First-principles data

Hf2GaC in #194, temperature: 300 by r²SCAN+rVV10 (remark: without scattering by electrons; metallic, and in good metals electrons carry most of the heat; the lattice part leaves out scattering by electrons, so may be too high) -> highest principal lattice thermal conductivity (LTC) at room temperature from an r2SCAN phonon BTE calculation 10.04 W/(m K), average LTC at room temperature excluding isotope scattering, from r2SCAN Boltzmann transport calculations 9.10 W/(m K), r2SCAN phonon thermal conductivity in the a direction at room temperature from Boltzmann transport theory 10.04 W/(m K), κ_L along b at room temperature (r2SCAN, phonon BTE) 10.04 W/(m K), κ_L,c(300 K) from DFT (r2SCAN) + phonon BTE 6.96 W/(m K)